Within ωB97X-D3(BJ), gaseous NbF4(OiPr)⁺ (doublet, cation of: tetrafluoro(isopropoxo)niobium) (remark: the ion is at best metastable) is found to have a min. Nb-F distance (centre to ligand) of 1.803 Å, a longest Nb–F distance from the central atom to a ligand of 1.816 Å, a Nb-O internuclear distance of 2.122 Å, a smallest angle between two Nb–F bonds at the same Nb atom of 94 degrees, a widest F–Nb–F angle of 122 degrees and a θ_min(F–Nb–O) of 82 degrees.